We ran hybrid DFT (HSE06) on Ni substituting for Mn in MnRh2S4 [I41/amd] (1 in 4) and found that its calculated largest spacing between adjacent energy levels near the Fermi level is 0.990 eV, its calculated energy gap between occupied and unoccupied states is 0.990 eV, its net spin magnetisation per cell is 3 μB and its maximum local spin moment is 4.348 μB.